{"formula": "Mn2Co2SbAs", "sg": "P-4m2", "case": "1 + 1 superlattice", "xc": "PBE", "formation energy [eV per atom]": -0.11}
{"formula": "Bi2Te2S", "case": "2D sheet", "xc": "PET-MAD-S 1.6+D3(BJ) (machine-learned potential)", "formation energy [eV per atom]": -0.32}
{"formula": "Ta3AsP2", "sg": "Imm2", "xc": "PBEsol", "remark": "doubtful: it includes the strain energy of another functional's geometry", "formation energy [eV per atom]": -0.87}
{"formula": "ZnCd2SeSTe", "sg": "Pmm2, No. 25", "case": "superlattice with 1/1 periodicity", "xc": "PBE", "formation energy [eV per atom]": -0.56}
{"formula": "PdNiTe2Se2", "sg": "P2", "case": "2 + 2 superlattice", "xc": "r2SCAN", "remark": "doubtful: it includes the strain energy of another functional's geometry", "formation energy [eV per atom]": -0.28}
{"formula": "WMoGe2Si2", "sg": "P4mm, No. 99", "case": "superlattice with 2/2 periodicity", "xc": "LDA", "formation energy [eV per atom]": -0.30}
{"formula": "NbZrCN", "sg": "Pmm2, No. 25", "case": "superlattice with 4/4 periodicity", "xc": "WC", "remark": "doubtful: it includes the strain energy of another functional's geometry", "formation energy [eV per atom]": -1.31}
{"formula": "SnFe3Mn3Ge", "sg": "P-6m2, No. 187", "case": "superlattice with 1/1 periodicity", "xc": "PBE", "remark": "doubtful: it includes the strain energy of another functional's geometry", "formation energy [eV per atom]": 0.07}
{"formula": "SnSSe", "sg": "C2/m", "xc": "PBE+D3(BJ)", "formation energy [eV per atom]": -0.45}
{"formula": "RbCsO2", "sg": "Pmmn, No. 59", "case": "superlattice with 3/3 periodicity", "xc": "MACE-MPA-0+D3(BJ) (machine-learned potential)", "formation energy [eV per atom]": -1.23}
{"formula": "BiSbSe3", "case": "2D sheet", "xc": "PBE+D3(BJ)", "formation energy [eV per atom]": -0.26}
{"formula": "WSe2", "case": "2D sheet", "xc": "r2SCAN+rVV10", "remark": "doubtful: it includes the strain energy of another functional's geometry", "formation energy [eV per atom]": -0.53}
{"formula": "ZnAuCo2", "sg": "C2/m, No. 12", "xc": "LDA", "formation energy [eV per atom]": 0.14}
{"formula": "FeCrCN", "sg": "P3m1, No. 156", "case": "superlattice with 4/4 periodicity", "xc": "BLYP", "remark": "doubtful: it includes the strain energy of another functional's geometry", "formation energy [eV per atom]": -0.09}
{"formula": "IrNi", "sg": "Pmmm, No. 47", "case": "superlattice with 3/3 periodicity", "xc": "PBE", "formation energy [eV per atom]": 0.03}
{"formula": "Y2Fe2CuNi6Pt", "sg": "P-6m2", "case": "2 + 2 superlattice", "xc": "MACE-MPA-0 (machine-learned potential)", "formation energy [eV per atom]": -0.30}
{"formula": "Y2TaNbO8", "sg": "P-1", "case": "2 + 2 superlattice", "xc": "RPBE", "remark": "doubtful: it includes the strain energy of another functional's geometry", "formation energy [eV per atom]": -3.11}
{"formula": "wolframite-type TaScO4", "sg": "P2/c, No. 13", "xc": "MACE-MPA-0 (machine-learned potential)", "formation energy [eV per atom]": -3.37}
{"formula": "TiWCo4", "sg": "F-43m", "xc": "PBE", "formation energy [eV per atom]": -0.11}
{"formula": "BiSbSeTe2", "case": "sheet", "xc": "r2SCAN+rVV10", "remark": "doubtful: it includes the strain energy of another functional's geometry", "formation energy [eV per atom]": -0.21}
{"formula": "GaInSeTe", "case": "2D sheet", "xc": "r2SCAN+D3(BJ)", "remark": "doubtful: it includes the strain energy of another functional's geometry", "formation energy [eV per atom]": -0.42}
{"formula": "Zn2PI", "sg": "R3m", "xc": "SevenNet-l3i5 (machine-learned potential)", "formation energy [eV per atom]": -0.40}
{"formula": "AlPtCoNb", "sg": "Pmmm, No. 47", "xc": "PBEsol", "formation energy [eV per atom]": -0.43}
{"formula": "HfZrW2N4", "sg": "P-3m1", "case": "2 + 2 superlattice", "xc": "SevenNet-0 (machine-learned potential)", "formation energy [eV per atom]": -0.85}
{"formula": "NiMnSeTe", "sg": "P3m1, No. 156", "xc": "PBE", "formation energy [eV per atom]": -0.21}
{"formula": "Al2Ga2SbAs3", "sg": "P3m1", "case": "2 + 2 superlattice", "xc": "MS2", "remark": "doubtful: it includes the strain energy of another functional's geometry", "formation energy [eV per atom]": -0.37}
{"formula": "MoZr2HfC4", "sg": "Cm, No. 8", "xc": "optB88-vdW", "formation energy [eV per atom]": -0.37}
{"formula": "GaS", "case": "2D sheet", "xc": "PBE+D3", "remark": "doubtful: it includes the strain energy of another functional's geometry", "formation energy [eV per atom]": -0.72}
{"formula": "kesterite-type SnZnCu2Se4", "xc": "PW91", "formation energy [eV per atom]": -0.33, "experiment": "formation enthalpy -391.91 kJ/mol (298 K, calorimetry from elements)"}
{"formula": "WCs2Br6", "sg": "Fm-3m, No. 225", "xc": "MACE-MPA-0 (machine-learned potential)", "formation energy [eV per atom]": -1.29, "experiment": "formation enthalpy -1132 kJ/mol (single crystal, 298 K)"}
{"formula": "GaInSTe", "case": "2D sheet", "xc": "r2SCAN+D3(BJ)-ATM", "formation energy [eV per atom]": -0.53}
{"formula": "CsRbSnCl6", "sg": "F-43m", "case": "1 + 1 superlattice", "xc": "r2SCAN", "remark": "doubtful: it includes the strain energy of another functional's geometry", "formation energy [eV per atom]": -1.78}